Simulation summary

monoclinic Au5Ag2In3 intermetallic (C2/c, no. 15) by SOGGA (remark: doubtful: it includes the strain energy of another functional's geometry) -> heat of formation -0.09 eV atom⁻¹
tetragonal TaMnRh6 intermetallic (P4/mmm, no. 123) by MACE-MPA-0 (machine-learned potential) -> heat of formation -0.37 eV atom⁻¹